Simulation summary

## α-cristobalite SiO2(101) with 4.9 single silanols per nm², C atom (in CH2O; bonded to 2 H and O, and to O of the surface) of reacted HCHO (turned into CH3O2 (with OH from the slab, on Si)), coverage 0.61 per nm²
HSE06 ΔSCF on r²SCAN+rVV10 geometries results
remark: its lab check passed, but had no case like this; other products may be lower
binding energy Eb of the carbon 1s level with respect to the vacuum level of the surface without adsorbates (calibrated to one measured line): 294.05 eV